Calculated properties

Si(100) 2×1 with both atoms of every dimer bearing one I, etch step (*Si)2(*SiI)SiI → the surface without it + SiI2(g) (SiI2 leaving, with its neighbour's I), 1.18 nm² slab cell
functional: r²SCAN+rVV10
remark: a ligand bridges two atoms, which the equation doesn't show; for the first to leave a perfect terrace; includes the strain of a crowded layer
ZPVE correction to the reaction energy to the isolated products: -0.11 eV

otherwise clean Si0.5Ge0.5(001)-2×1, reaction Cl* + H* → HCl(g) (recombinative desorption) at the two atoms of one dimer (Si-Cl and Si-H), 2.46 nm² cell
functional: r²SCAN+rVV10
remark: one random arrangement of the alloy
zero-point correction to ΔE_rxn, to the separated products: -0.08 eV

AlN(10-10) passivated with a single NH2 on every outermost Al and a single H on every outermost N, etch step *NH + HCl(g) → Cl (held as an anion, near the surface but with no covalent bond to it) + *NH-H (HCl splitting its H-Cl bond), A_cell = 0.93 nm²
functional: r²SCAN+rVV10
remark: other bonds change too
ZPE(product) − ZPE(separated reactants): 0.17 eV